Computed values

adsorbed SiH₃ on Si-terminated TaSi₂(101̄2) carrying 15.7 pre-adsorbed F per nm², 1.53 nm² cell; rev-vdW-DF2 (remark: the surface itself rearranges; the layer rearranges into a lower form than its reference; the layer has a lower arrangement that the search missed; the search may have missed a lower arrangement of the layer; may include a further rebuilding of the surface); shortest bond from adsorbate Si to surface Si 2.40 Å; Si-H bond length within the adsorbate 1.49 Å